{"compound": "tetragonal Al4CoNi3", "space_group": "P4/mmm", "method": "DFT-PBEsol", "density of electronic states g(E) within roughly 0.2 eV on either side of the Fermi level [states/eV per atom]": 0.616}
{"compound": "rutile TiO2", "space_group": "P42/mnm", "system": "+0.75% uniaxial strain along [001]", "experiment": "unstrained TiO2 (rutile, P42/mnm): band gap = 3.0 eV (bulk)", "method": "DFT-HSE06", "computed band-gap energy [eV]": 3.4}
{"compound": "tetragonal HfN2V", "space_group": "P4/mmm", "method": "SevenNet-0 (machine-learned potential)", "volume [Å3/atom]": 11}
{"compound": "face-centered cubic lithium", "system": "under biaxial strain of +3% in the (111) plane, other dimensions fixed", "method": "PET-MAD-S 1.6 (machine-learned potential)", "E_strained − E_unstrained [meV atom⁻¹]": 3.952, "mean in-plane normal stress in the tension-positive convention [GPa]": 0.959}
{"compound": "BaSrHf2O6", "space_group": "Pmm2", "system": "+3% biaxial strain in the (100) plane", "method": "HSE06@PBE", "computed band-gap energy [eV]": 5.3}
{"compound": "monoclinic HfO8Ti3", "space_group": "C2/m", "system": "+1.5% (100) biaxial strain", "method": "DFT-PBEsol", "volume [Å3/atom]": 11}
{"compound": "orthorhombic GeSi", "space_group": "Pmma", "experiment": "Si0.5Ge0.5 (alloy, amorphous): optical gap = 1.45 eV (film, hydrogenated a-Si,Ge:H, about 50 at.% Ge, glow discharge, Tauc plot)", "method": "WC", "computed band-gap energy [eV]": 0.3}
{"compound": "Sr2NbTiO6", "space_group": "P4/mmm", "system": "+1% biaxial strain in the (001) plane", "method": "DFT-r2SCAN", "computed band-gap energy [eV]": 0.0}
{"compound": "orthorhombic Co2Ni5", "space_group": "Immm", "method": "DFT-PBEsol", "a-axis lattice constant [Å]": 2.441, "b lattice parameter [Å]": 3.468, "c [Å]": 17.14, "volumetric mass density [g/cc]": 9.415, "mean nearest-neighbour distance [Å]": 2.433, "shortest bond length from Ni to its first coordination sphere [Å]": 2.428}
{"compound": "monoclinic N2NbRu", "space_group": "P2/m", "system": "lattice parameters set to TaNbN2 values", "method": "DFT-PBEsol", "density of electronic states g(E) within roughly 0.4 eV on either side of the Fermi level [states/eV per atom]": 0.581}
{"compound": "monoclinic HfO6SiZr", "space_group": "P2", "system": "P = 1 GPa", "method": "HSE06@PBE", "computed minimum direct band gap [eV]": 6.492}
{"compound": "Sn2SSe2Te", "space_group": "P3m1", "system": "at 6 GPa", "method": "PBE+D3(BJ)", "a-axis lattice constant [Å]": 3.680, "c [Å]": 11.72, "volumetric mass density [g/cc]": 6.702, "mean nearest-neighbour distance [Å]": 2.739, "shortest bond length from S to its first coordination sphere [Å]": 2.603, "d_max from S to its first coordination shell [Å]": 2.603}